We ran HSE06 hybrid DFT on Li substituting for Ni in NiCuSn2 (space group Pmma) (1 in 8) (remark: doubtful: it includes the strain energy of another functional's geometry) and found that its substitution energy is 0.21 eV. We ran SevenNet-0 (machine-learned potential) on the point defect Hg_Ag (next to 4 Ag and 8 Pd) in monoclinic CuAg3Pd4 (space group C2/m, No. 12) (1 out of 12) and found that its substitution energy is -0.33 eV. When triclinic Mo2W2Ta3 (space group P-1, No. 2) is calculated with r2SCAN meta-GGA, the volume is 16.6 Å³/atom. When a (110)-oriented tetragonal RhNb8 surface (space group I4/mmm, No. 139) (slab thickness = 13.7 Å) is calculated with r2SCAN meta-GGA, the density of states within about 0.2 eV of the Fermi level is 0.871 states/eV per atom. When In substituting for Nb in β-Nb2C (space group P-31m) (1 in 18) is calculated with HSE06 hybrid DFT (remark: doubtful: it includes the strain energy of another functional's geometry), the substitution energy is 3.48 eV. When the (11-20) surface of CdHgS2 (space group R3m) (8.3 Å film) is calculated with DFT (PBEsol), the electron affinity is 4.64 eV. We ran SevenNet-l3i5 (machine-learned potential) on trigonal CrMgCs2H6 (space group P-3m1, No. 164) and found that its shear modulus (Hill average) is 8.98 GPa, its Young's modulus (Hill average) is 22.05 GPa, its elastic constant C11 is 22.86 GPa, its elastic constant C12 is 7.92 GPa, its elastic constant C13 is 2.66 GPa and its elastic constant C33 is 54.70 GPa. When a slab cut parallel to the (110) plane of ZnRhRuTi (approximately 8 Å thick, with Ni on the outermost Rh sites) is calculated with HSE06 hybrid DFT, the calculated band gap is 0.00 eV. When a (101)-oriented tetragonal Nb2Si surface (space group I4/mcm, No. 140) (slab thickness = 7.8 Å) is calculated with r2SCAN meta-GGA, the mean distance to the nearest neighbour is 2.592 Å, the distance between the film's outermost nuclei is 6.180 Å and the shortest distance between two atoms is 2.529 Å. We ran r2SCAN meta-GGA on a neutral Ga-on-Hf antisite (site 1 of 2) in Hf4GaAsN2 (space group P-6m2) (32-atom cell, from the pure elements) and found that its defect formation energy is 4.08 eV. We ran SevenNet-0 (machine-learned potential) on tetragonal MnW4 (space group I4/m, No. 87) and found that its bulk modulus is 296 GPa. We ran TASK on trigonal selenium (space group P3_121, No. 152) and found that its calculated widest gap near the Fermi level is 1.415 eV and its calculated gap between filled and empty levels is 1.415 eV. Experiment gives Se (P3121) a band gap of 1.8 eV (298 K). When the point defect Li_Ga (4-fold site) in orthorhombic BiGa3Pt4Sr2 (space group C222, No. 21) (1 out of 9) is calculated with HSE06 hybrid DFT (remark: doubtful: it relaxed to a cell whose proportions differ from the given one's by over 8%), the density of states within about 0.4 eV of the Fermi level is 0.324 states/eV per atom. When the point defect Lu_Cd in chalcopyrite cadmium germanium arsenide (1 out of 8) is calculated with MS0 (remark: doubtful: it includes the strain energy of another functional's geometry), the substitution energy is -0.63 eV. When a slab cut parallel to the (010) plane of Ga3PAs2 (approximately 10 Å in thickness, {10-10}-oriented with respect to the parent hexagonal axes) is calculated with optB86b-vdW, the electron affinity is 4.03 eV. We ran r2SCAN meta-GGA on CuHfP2 (space group P4/nmm) and found that its lattice constant a is 3.581 Å and its lattice constant c is 9.235 Å. We ran BEEF-vdW on the point defect Fe_Ta in M-type lutetium tantalate (space group C2/c, No. 15) (1 out of 4) and found that its substitution energy is 7.52 eV. We ran DFT (PBEsol) on the (10-10) surface of MgRh2 (space group P63/mmc) (8.8 Å film) and found that its work function is 4.21 eV. When a (10-10)-oriented trigonal Cu2Ni surface (space group P-3m1, No. 164) (slab thickness = 10.8 Å) is calculated with HSE12s, the work function is 4.42 eV. We ran MACE-MPA-0 (machine-learned potential) on the (11-20) surface of WMoCrC3 (space group P3m1) (5.7 Å film) and found that its surface energy is 3.10 J/m2. When a (10-10)-oriented hexagonal AlCu11 surface (space group P-62m, No. 189) (slab thickness = 11.4 Å) is calculated with r2SCAN meta-GGA, the surface energy is 1.84 J/m2. We ran HISS on a slab cut parallel to the (11-20) plane of CaBa4Te5 (film thickness ~10 Å, {110}-oriented with respect to the parent cubic axes, Sr in place of the outermost Ba) and found that its calculated smallest direct gap is 2.702 eV. When the neutral point defect V_Ba (next to 3 Ag and 2 Pt) in triclinic Ag2PtBa4 (space group P-1, No. 2) (35-site supercell) is calculated with HSE12s, the density of states within about 0.4 eV of the Fermi level is 0.552 states/eV per atom. We ran DFT-LDA on tetragonal Zn2Ca2Sr (space group P4/mbm, No. 127) and found that its energy of formation is -0.16 eV/atom. We ran HSE06 hybrid DFT on a slab cut parallel to the (11-20) plane of HgSrO2 (~12 Å thick) and found that its calculated band gap is 3.58 eV. We ran MGGAC on rhombohedral ZnLiPdBa (space group R3m, No. 160) and found that its density of states within about 0.4 eV of the Fermi level is 0.581 states/eV per atom. When monoclinic Mn6N (space group C2/m, No. 12) is calculated with r2SCAN meta-GGA, the lattice constant a is 4.417 Å, the lattice constant b is 7.650 Å and the lattice constant c is 4.062 Å. We ran PET-OMat-S (machine-learned potential) on tetragonal CuPtW (space group P4/nmm, No. 129) and found that its elastic constant C44 is 80.62 GPa, its Poisson's ratio (Hill average) is 0.325, its longitudinal speed of sound in a polycrystal is 4.419 km/s, its transverse speed of sound in a polycrystal is 2.250 km/s and its elastic Debye temperature is 307.9 K. When the neutral point defect V_Ca (12-fold site) in orthorhombic Rh2Pt2Ca3Ge4 (space group Immm, No. 71) (33-site supercell) is calculated with r2SCAN meta-GGA, the mean outward shift of the defect site's first shell of neighbours is -0.001 Å and the largest shift of a host atom is 0.086 Å. We ran r²SCAN+SOC on a (10-11)-oriented trigonal Ag2Pt3 surface (space group P-3m1, No. 164) (slab thickness = 9.4 Å) and found that its work function is 4.94 eV. We ran HSE06 hybrid DFT on a two-dimensional crystal of ThSrBr6 and found that its lattice constant a is 4.375 Å, its lattice constant b is 9.299 Å and its height between the outermost atoms is 9.701 Å. When a slab cut parallel to the (100) plane of CuPd2Zr (thickness ≈ 8 Å, indexed as {110} in the underlying tetragonal cell, Ni substituted for the outermost Cu) is calculated with r2SCAN meta-GGA, the work function is 4.15 eV.